{"compound": "amorphous SiO2 with an amorphous HfO2 overlayer", "system": "Hf atom (bonded to 7 O at 2.02 to 2.71 Å; bonded to the added O; 1.6 Å into the amorphous HfO2 from the interface) at interstitial O (charge 0; 1.8 Å into the amorphous HfO2 from the interface) in a stack", "method": "HSE06 hybrid DFT", "remark": "one small model of the interface; includes a wider rearrangement of the stack; atoms move off their sites", "hafnium partial atomic charge (IAO scheme, ground state) [e]": 1.58}